Task: estimate the HSE06 result for the C_i–F_i pair in 4H-SiC (4H polytype, charge -2, spin 1/2, about Cs symmetry, nucleus: C with 4 Si at 1.86 to 1.95 Å, 2.74 Å from the atom with the most spin, mean of 2 alike).
Answer: ¹³C hyperfine A-tensor eigenvalue closest to zero 10.3 MHz, principal ¹³C hyperfine coupling constant of intermediate magnitude 10.4 MHz, A(¹³C) principal value (largest in magnitude) 14.6 MHz and core spin-polarisation contribution to the ¹³C Fermi contact term -1.00 MHz